DFT results

Crystal & Space group & Functional & Elastic constant C$_{11}$ [GPa] & Elastic constant C$_{12}$ [GPa] & Elastic constant C$_{13}$ [GPa] & Elastic constant C$_{33}$ [GPa] & Elastic constant C$_{44}$ [GPa] & Elastic constant C$_{66}$ [GPa] \\
\hline
ordered BaMg$_{0.5}$Zn$_{1.5}$Ge$_{2}$ & P-4m2, no. 115 & r2SCAN & 98.6 & 39.5 & 35.6 & 100 & 50.5 & 39.9 \\